At the PBEsol level, TiNiAs (Pnma, orthorhombic) shows an average volume per atom of 13.4 Å³/atom.
According to PBEsol, ErCuAl (P6̄2m, hexagonal) has an average volume per atom of 18.3 Å³/atom.
At the HSE06 level, Mg₂Hg₄S₂TeSe₃ (P1, triclinic) shows an average volume per atom of 28.1 Å³/atom.
According to r2SCAN, Y₃Rh₂Au₃ (P6̄2m, hexagonal) has an average volume per atom of 20.7 Å³/atom.
At the r2SCAN level, ordered In₀.₆Al₀.₄Sb (I4̄m2, tetragonal) shows an average volume per atom of 32.8 Å³/atom.
At the r2SCAN level, Sr₂TiNbB₈ (Immm, orthorhombic) shows an average volume per atom of 11.1 Å³/atom.
At the r2SCAN level, Nb12Ga6B5C (P-31m) shows an average volume per atom of 15.0 Å³/atom.
According to MACE-MPA-0 (machine-learned potential), ordered Hf₀.₅Ti₀.₅Ir₂Zn (I4̄m2, tetragonal) has an average volume per atom of 14.9 Å³/atom.
According to PBEsol, InAl3BAs5 (R3m) has an average volume per atom of 22.0 Å³/atom.
According to HSE06, B₂NP (Pmc2₁, orthorhombic) has an average volume per atom of 8.6 Å³/atom.
At the PET-MAD-S 1.6 (machine-learned potential) level, MgY3Ir2RhZn2 (Amm2) shows an average volume per atom of 19.3 Å³/atom.
At the r2SCAN level, Sr₃Mg₂Cd₂La (I4mm, tetragonal) shows an average volume per atom of 33.6 Å³/atom.
According to PBEsol, CuAuInAlTe₄ (C2, monoclinic) has an average volume per atom of 29.5 Å³/atom.
At the r2SCAN level, Rb₂NbF₂Br₄ (C2/m, monoclinic) shows an average volume per atom of 29.9 Å³/atom.
According to PET-OMat-S (machine-learned potential), SrSnZnSb₂ (Cmc2₁, orthorhombic) has an average volume per atom of 30.0 Å³/atom.
According to PBEsol, MgEr2 (I4/mmm) has an average volume per atom of 28.8 Å³/atom.